Calculated properties

Crystal, Space group, Case, lab value, Theory, Remark, Result
P on S's site in free-standing monolayer MoSSe (Janus 2H), -, -, -, HSE06 hybrid DFT, such values missed their lab check, E(+/0) - E_VBM -0.21 eV; E_CBM - E(+/0) 2.32 eV; ε(+1/0) − E_vac -6.28 eV; E(0/−) - E_VBM 0.87 eV; E_CBM - E(0/−) 1.23 eV; ε(0/-1) − E_vac -5.20 eV
2H-molybdenum diselenide, -, sodium-for-molybdenum substitution, -, r2SCAN+rVV10 with HSE06 band edges, not converged with the cell's size; a charge may not be stable, E(+/0) - E_VBM 0.06 eV; E_CBM - E(+/0) 1.34 eV
N on Se's site in free-standing monolayer WSe2 (2H) under 2% biaxial compression, -, -, -, HSE06 hybrid DFT, the carrier is lower when delocalised; such values missed their lab check, E(+/0) - E_VBM -0.32 eV; E_CBM - E(+/0) 2.47 eV; ε(+1/0) − E_vac -5.72 eV
fluorite calcium fluoride, -, ruthenium at an interstitial site, -, r2SCAN with HSE06 band edges, a lower state may be missing; less sure for a partly filled d or f shell; an unsure finite-size correction; the host's gap may be too narrow, E(3+/2+) - E_VBM 3.04 eV; E_CBM - E(3+/2+) 6.40 eV; E(2+/+) - E_VBM 4.04 eV; E_CBM - E(2+/+) 5.41 eV
gallium(III) nitride (GaN), -, "ruthenium at an interstitial site, most stable geometry for each charge state", -, DD-r2SCAN, the spin is unsure; a doubtful electronic state; not checked against measurements, E(2+/0) - E_VBM 2.85 eV; pressure coefficient of the (+2/0) charge transition level with respect to the valence band edge 24 meV/GPa; pressure coefficient of E_C − ε(+2/0) 14 meV/GPa
alpha-aluminum oxide, No. 167, "germanium–hydrogen defect pair (Ge(Al)–H(i)), most stable geometry for each charge state", -, DD-r2SCAN, not checked against measurements, E(0/−) - E_VBM 7.09 eV; pressure coefficient of the (0/-1) charge transition level with respect to the valence band edge 38 meV/GPa; pressure coefficient of E_C − ε(0/-1) 12 meV/GPa
rutile GeO2, P42/mnm, "Ti on Ge's site, in its lowest form at each charge", -, HSE06 hybrid DFT, not checked against measurements, E(0/−) - E_VBM 3.59 eV; pressure coefficient of the (0/-1) charge transition level with respect to the valence band edge 17 meV/GPa; pressure coefficient of E_C − ε(0/-1) 36 meV/GPa
zinc blende Si0.5Ge0.5, -, "ruthenium-for-silicon substitution, chemically ordered alloy, most stable configuration at every charge state", -, HSE06 hybrid DFT, the same atoms are lower as another defect; not checked against measurements, E(0/−) - E_VBM 1.07 eV; pressure coefficient of the (0/-1) charge transition level with respect to the valence band edge 5 meV/GPa; pressure coefficient of E_C − ε(0/-1) -22 meV/GPa
IGZO (InGaZnO4), No. 10, "sulfur-for-oxygen substitution, cation-ordered structure, O site coordinated by 2 Ga + 2 Zn, average distance 2.03 Å, total magnetic moment 0 μB for q = +2 and 1 μB for q = +1, metastable configuration for q = +2", -, HISS, one charge is never the lowest (negative U); this method missed its lab check, E(2+/+) - E_VBM 1.54 eV; E_CBM - E(2+/+) 2.50 eV
3C-SiC, F-43m, "O on C's site next to P on Si's site, in its lowest form at each charge", -, HSE06 hybrid DFT, the pair may not be bound; not checked against measurements, E(3+/2+) - E_VBM 0.30 eV; pressure coefficient of the (+3/+2) charge transition level with respect to the valence band edge 7 meV/GPa; pressure coefficient of E_C − ε(+3/+2) -10 meV/GPa
tetragonal PTO, No. 99, chromium at an interstitial site, -, DD-RSH-CAM, a lower state may be missing; less sure for a partly filled d or f shell; this method missed its lab check, E(3+/2+) - E_VBM 1.08 eV; E_CBM - E(3+/2+) 2.80 eV; E(2+/+) - E_VBM 2.92 eV; E_CBM - E(2+/+) 0.96 eV
single CO-for-Se substitution in freestanding 1L InSe, -, -, -, rev-vdW-DF2, such values missed their lab check, E(2+/+) - E_VBM -0.37 eV; E_CBM - E(2+/+) 1.83 eV; ε(+2/+1) − E_vac -6.52 eV
diamond (carbon), -, palladium at a substitutional site, -, G0W0 from r2SCAN + r2SCAN relaxation energies, less sure for a partly filled d or f shell; the host's gap may be too narrow; a doubtful quasiparticle; not converged with the cell's size; not checked against measurements, E(+/0) - E_VBM 2.70 eV
alpha-quartz silicon dioxide, No. 154, "selenium-for-oxygen substitution, μ_tot(q = +2) = 2 μB, μ_tot(q = +1) = 1 μB, q = +1 in a metastable atomic configuration", -, r2SCAN meta-GGA, the spin is unsure; this method missed its lab check, E(2+/+) - E_VBM 0.82 eV; E_CBM - E(2+/+) 5.79 eV
C on S's site beside C on S's site in the same plane in free-standing monolayer 2H-MoS2, -, -, -, dielectric-dependent range-separated hybrid r2SCAN, such values missed their lab check, E(−/2−) - E_VBM 2.81 eV; E_CBM - E(−/2−) -0.05 eV; ε(-1/-2) − E_vac -3.85 eV
rhombohedral BTO, -, chromium at an interstitial site, -, r2SCAN with HSE06 band edges, a lower state may be missing; less sure for a partly filled d or f shell; an unsure finite-size correction; a charge may not be stable; the host's gap is unsure, E(5+/4+) - E_VBM 0.88 eV; E_CBM - E(5+/4+) 3.08 eV
monoclinic ZrO2, P21/c, "Ru on Zr's site, net spin 2 μB at charge +2 and 3 μB at charge +1", -, r2SCAN meta-GGA, the spin is unsure; the host itself traps this carrier about as well; this method missed its lab check, E(2+/+) - E_VBM 0.17 eV; E_CBM - E(2+/+) 3.99 eV
zinc atom replacing tin in a free-standing SnO monolayer, -, -, -, r2SCAN+rVV10+SOC, such values missed their lab check, E(2+/+) - E_VBM -1.13 eV; E_CBM - E(2+/+) 4.53 eV; ε(+2/+1) − E_vac -6.99 eV; E(+/0) - E_VBM -0.32 eV; E_CBM - E(+/0) 3.73 eV; ε(+1/0) − E_vac -6.18 eV
aluminum nitride (AlN), -, phosphorus at an interstitial site, -, DD-RSH-CAM, a lower state may be missing; a charge may not be stable; the guest may have taken a host atom's site; this method missed its lab check, E(−/3−) - E_VBM 6.37 eV; E_CBM - E(−/3−) 0.03 eV
sinoite (disilicon dinitride oxide), -, selenium-for-nitrogen substitution, -, DD-RSH-CAM, the host's gap may be too wide; this method missed its lab check, E(+/−) - E_VBM 5.32 eV; E_CBM - E(+/−) 2.79 eV; E(−/3−) - E_VBM 7.00 eV; E_CBM - E(−/3−) 1.11 eV
Cd on B's site in free-standing monolayer h-BN, -, -, -, r2SCAN+rVV10+SOC, the electrons may not be bound; such values missed their lab check, E(−/2−) - E_VBM 5.88 eV; ε(-1/-2) − E_vac -0.16 eV
α-gallium(III) oxide, No. 167, carbon-for-oxygen substitution, -, HSE06 hybrid DFT, the host's gap may be too narrow, E(4+/2+) - E_VBM 2.61 eV; E_CBM - E(4+/2+) 2.03 eV; E(2+/−) - E_VBM 2.94 eV; E_CBM - E(2+/−) 1.70 eV; E(−/2−) - E_VBM 3.86 eV; E_CBM - E(−/2−) 0.78 eV
hafnia (HfO2), No. 29, "oxygen–oxygen defect pair (O(i)–O(i)), most stable geometry for each charge state", -, DD-r2SCAN, not checked against measurements, E(0/2−) - E_VBM 2.63 eV; pressure coefficient of the (0/-2) charge transition level with respect to the valence band edge 5 meV/GPa; pressure coefficient of E_C − ε(0/-2) 6 meV/GPa
rhombohedral yttrium oxyfluoride, No. 166, tungsten at an interstitial site, -, HSE06 hybrid DFT, "a lower state may be missing; spin-orbit coupling matters here, and is left out; less sure for a partly filled d or f shell; the host's gap may be too narrow; this method missed its lab check", E(4+/3+) - E_VBM 2.39 eV; E_CBM - E(4+/3+) 4.24 eV; E(3+/2+) - E_VBM 2.67 eV; E_CBM - E(3+/2+) 3.96 eV; E(2+/+) - E_VBM 4.58 eV; E_CBM - E(2+/+) 2.05 eV
"H_ad–Hf_W complex, free-standing 2H-phase WS2 single layer", -, -, -, r2SCAN+rVV10, the same atoms are lower as another defect; such values missed their lab check, E(0/−) - E_VBM 0.72 eV; E_CBM - E(0/−) 1.25 eV; ε(0/-1) − E_vac -5.23 eV
carbon atom replacing chlorine in a free-standing BiOCl monolayer, -, -, -, dielectric-dependent range-separated hybrid r2SCAN, the same atoms are lower as another defect; one charge is never the lowest in HSE06 (negative U); such values missed their lab check, E(2+/+) - E_VBM 3.61 eV; E_CBM - E(2+/+) 1.32 eV; ε(+2/+1) − E_vac -5.20 eV; E(+/0) - E_VBM 3.98 eV; E_CBM - E(+/0) 0.95 eV; ε(+1/0) − E_vac -4.83 eV
beta-silicon nitride, -, "phosphorus-for-nitrogen substitution, nitrogen site having 3 silicon neighbours, mean distance 1.74 Å, excess of spin-up over spin-down worth 1 μB at charge -1 and 0 μB at charge -2, charge -2 relaxed to a metastable form", -, HSE06 hybrid DFT, one charge is never the lowest (negative U), E(−/2−) - E_VBM 5.12 eV; E_CBM - E(−/2−) 0.65 eV
silicon (Si), -, "carbon–zinc defect pair (C(Si)–Zn(Si)), net magnetization 1 μB (q = -1), 0 μB (q = -2)", -, r2SCAN meta-GGA, this method missed its lab check, E(−/2−) - E_VBM 0.48 eV; E_CBM - E(−/2−) 0.30 eV
Zr-site Hf in free-standing 1T-ZrSe2 single layer, -, -, -, dielectric-dependent range-separated hybrid r2SCAN, the defect holds the carrier little better than the perfect sheet does; such values missed their lab check, E(2+/0) - E_VBM -0.25 eV; E_CBM - E(2+/0) 2.07 eV; ε(+2/0) − E_vac -6.75 eV
germanium (Ge), -, "manganese at a substitutional site, net magnetization 4 μB (q = -1), 5 μB (q = -2)", "Ge (Fd-3m): defect level above the valence band 0.16 eV (for Mn, double acceptor, first ionization), defect level below the conduction band 0.37 eV (for Mn, second level of double acceptor)", HSE06 hybrid DFT, -, E(−/2−) - E_VBM 0.38 eV; E_CBM - E(−/2−) 0.41 eV
a vacancy of Sn beside a vacancy of S in free-standing monolayer 1T-SnS2, -, -, -, r2SCAN+rVV10+SOC, such values missed their lab check, E(2+/0) - E_VBM 0.67 eV; E_CBM - E(2+/0) 1.29 eV; ε(+2/0) − E_vac -6.44 eV
LiNbO3-type lithium tantalate, -, sodium-for-lithium substitution, -, DD-RSH-CAM, the carriers may be the host's own; a charge may not be stable, E(4+/3+) - E_VBM 1.41 eV; E_CBM - E(4+/3+) 5.21 eV